TlHf$_{3}$B$_{5}$(0001) (P-6m2, #187)
functional: r²SCAN
remark: on (0001), next to Tl
energy barrier for dissociating gaseous H$_{2}$ on the surface (r²SCAN): 1.66 eV
E$_{TS}$ for H$_{2}$ dissociation in r2SCAN: 1.66 eV
E$_{ads}$(dissociated H$_{2}$, adjacent fragments, r2SCAN): 1.10 eV

As3Se2 (R-3m), (01-12) surface
functional: vdW-DF-cx
workfunction: 4.78 eV

AlTiSi(010) (Cmcm, #63), sites: 1
functional: RPA, on RPBE's structures
hydrogen adsorption energy in the random phase approximation: 0.19 eV

Ru$_{2}$HfSc(211) (Fm-3m, #225)
functional: r²SCAN
workfunction: 3.62 eV

Ti$_{3}$GeN$_{2}$(10-12) (P6$_{3}$/mmc, #194)
functional: r²SCAN
surface formation energy: 1.77 J/m^2

Li3La3RuPd2 (P-62m)
functional: BEEF-vdW
E$_{form}$: -0.40 eV atom⁻¹

KRbSe (F-43m, #216)
functional: r²SCAN
net spin moment: 0.00 μ_B/atom

GaSc$_{3}$O$_{6}$ (R-3, #148)
functional: r²SCAN
cell volume per atom: 11.4 Å³ per atom

Bi$_{2}$PbO$_{4}$ (P-4, #81)
functional: optB86b-vdW
net spin moment: 0.00 μ_B/atom

ZnMn$_{2}$W (Fm-3m, #225)
functional: GGA-PBEsol
highest magnetic moment on any atom: 1.11 μ_B
magnetic polarization J: 0.45 T
Fermi-level spin polarization magnitude: 87 %
energetic preference for ferromagnetism over the lowest-lying alternative ordering: 44 meV per magnetic atom

W18O53 (P-1)
functional: r²SCAN
mass density: 6.89 g cm⁻³
ΔE vs. competing phases: 19 meV per atom
cohesive energy (E$_{coh}$): 6.44 eV atom⁻¹
total DOS at the Fermi energy: 0.07 per eV per atom

Sc$_{30}$FeGdTe$_{16}$S$_{32}$ (Pmm2, #25)
functional: r2SCAN+rVV10
mass density: 3.86 g cm⁻³
ΔE vs. competing phases: 46 meV per atom
cohesive energy (E$_{coh}$): 5.30 eV atom⁻¹

Nd2NiO4 (Immm), ion: O, by: vacancy, directions: 3
functional: r2SCAN+U (on a learned potential's structures, which DFT didn't relax again where its forces were small, with any size correction from that potential's own relaxations)
remark: here with no correction for the supercell's size
3D percolation barrier for vacancy-mediated O migration: 1.44 eV

InPd$_{2}$Ti$_{2}$ (P4/mbm, #127)
functional: GGA-PBEsol
E$_{form}$: -0.53 eV atom⁻¹

Ta$_{4}$B$_{2}$C$_{3}$ (P-6m2, #187)
functional: r²SCAN
cell volume per atom: 10.6 Å³ per atom

Al$_{2}$Ga$_{2}$ZnMgTe$_{2}$Se$_{6}$ (P2, #3)
functional: HSE
calculated band gap E$_{g}$: 2.40 eV